Crystal	Symmetry	System	Theory	Remark	Result
Ca4MnO5	I4/m	(001) surface	r2SCAN+U	-	VBM depth below vacuum 3.4 eV
Ca1 Rh1 Sr2	Pnma	-	r2SCAN+rVV10	-	V/N 34 A^3/atom
Cu1 V2	Immm	-	DFT (r2SCAN)	-	V/N 13 A^3/atom
Sn1 Y1 Zr2	Cmcm	-	r2SCAN+rVV10	-	theoretical E_gap 0.0 eV
As3 Fe2 Ti4	Amm2	(131) surface plane	DFT (r2SCAN)	-	surface energy σ 1.5 J/m2
Na1 O4 Sc1 Sn1	Pmc21	temperature: 300, mass of: Sc, mass: 118.7	Boltzmann equation in the hybrid HSE06, with Sc's mass set to 118.7	-	orientationally averaged κ_ph at room temperature from the BTE with HSE06 force constants and an artificial mass for one element 6.54 W/mK; maximum directional κ_lat at room temperature from the phonon BTE with HSE06 force constants and an artificial mass for one element 11.66 W/mK; smallest eigenvalue of κ_lat (HSE06, phonon BTE, T = 300 K, one element's mass altered) 3.76 W/mK; lattice thermal conductivity anisotropy ratio κ_max/κ_min at room temperature (BTE, HSE06, one element's mass changed) 3.10; directionally averaged lattice thermal conductivity of the isotopically pure crystal at room temperature from the Boltzmann transport equation using HSE06, with an altered atomic mass for one element 6.57 W/mK; average fractional linewidth Γ/ω at room temperature from the HSE06 phonon BTE with a fictitious mass for one atomic species 1.91 %
In3 K1 Pd2	P6/mmm	-	r2SCAN+rVV10	-	net magnetization 0.0 μB/atom
S5 Sb1 Se1	P1	-	hybrid DFT (HSE06)	-	theoretical minimum direct band gap 2.41 eV
Au2 O3 Sn1	P212121	-	hybrid DFT (HSE06)	-	theoretical minimum direct band gap 1.46 eV; mass per unit volume 9.34 g/cm3; energy relative to competing phases 439 meV/atom
Ag1 Rb1 S3 Zr1	P21/m	-	r2SCAN+rVV10	-	heat of formation -1.4 eV per atom
Ag1 C1 N1 Te1	R3m	-	hybrid DFT (HSE06)	-	heat of formation 0.4 eV per atom
B1 O6 Sc3	Cm	-	an optimally tuned hybrid	-	theoretical E_gap 6.0 eV
N6 Sr7 Ti1	Pbcn	-	DFT (r2SCAN)	-	theoretical E_gap 1.9 eV
Nb1 Pd1 Ti2	Fm-3m	-	r2SCAN+rVV10, for the best-conducting or the mean polarisation	above a zero of ε1 at 1.76 eV that is too damped to count	lowest plasmon excitation energy (polarization-averaged or polarized along the best-conducting direction) 9.98 eV
Mo1 N2 Ti1	Pmmn	(001) surface plane	DFT (r2SCAN)	-	WF 3.7 eV
LaAuIn2	I4/mmm	-	DFT (r2SCAN)	-	net magnetization 0.0 μB/atom